Calculated properties

formula & case & functional & remark & shortest Al–O bond [Å] & longest Al-O bond distance [Å] & aluminum–carbon bond distance to the adsorbate [Å] \\
\hline
a-Al$_{2}$O$_{3}$ (7.2 OH/nm²) & surface Al atom (bonded to 4 O, and to C of the adsorbate; 1.5 Å below the adsorbate-free surface's top heavy atom) beside intact adsorbed CH2, 0.90 nm⁻² coverage & r2SCAN+rVV10 & one small patch, and a learned potential made the glass; the surface is metastable, as it has a lower form; at best metastable, as a reacted form is lower; a bond of the surface opens & 1.78 & 2.15 & 2.01 \\